[DFT (LDA)] tungsten sulfide (WS2), freestanding sheet: ionization energy = 5.9 eV
[MACE-MPA-0 (machine-learned potential)] Ti-Co-Ni-Al compound TiCoNi2Al2 (Amm2, #38): bulk elastic modulus = 158 GPa
[PBE+U] Sb2Cr4O11 (C2/m, #12): highest spin moment of any atom = 2.470 μB
[MACE-MPA-0 (machine-learned potential)] delta-Ni5Ga3: enthalpy of formation = -0.4 eV per atom